DFT results

r2SCAN+rVV10 run on Co2NbMoS6 [R-3m] finished: density = 5.10 g/cm³, energy above competing phases = 25 meV/atom, cohesive energy = 5.00 eV/atom, states at Fermi level = 0.10 per eV per atom
r2SCAN+rVV10 run on MoSbS4 [P-1] finished: density = 4.26 g/cm³, energy above competing phases = 42 meV/atom, cohesive energy = 4.10 eV/atom
r2SCAN+rVV10 run on LiCr4Se5 [I4/m] finished: density = 5.46 g/cm³, energy above competing phases = 31 meV/atom, cohesive energy = 3.86 eV/atom, states at Fermi level = 0.24 per eV per atom
BEEF-vdW run on NbFe6Ga5 [Cmmm] finished: density = 8.34 g/cm³, states at Fermi level = 0.84 per eV per atom
r2SCAN+U run on NiFe2O4 [Ima2] finished: density = 5.29 g/cm³; vs expt.: NiFe2O4 (inverse spinel, Fd-3m): density 5.26 g/cm³
DFT-r2SCAN run on Y2ScH6 [Immm] finished: density = 3.90 g/cm³, energy above competing phases = 20 meV/atom, cohesive energy = 3.68 eV/atom, states at Fermi level = 0.23 per eV per atom
DFT-r2SCAN run on Sr2ZrSe4 [P63/mmc] finished: density = 4.46 g/cm³, energy above competing phases = 195 meV/atom, cohesive energy = 4.61 eV/atom
r2SCAN+rVV10 run on Rb2CuPd2S4 [Pm] finished: density = 4.46 g/cm³, energy above competing phases = 36 meV/atom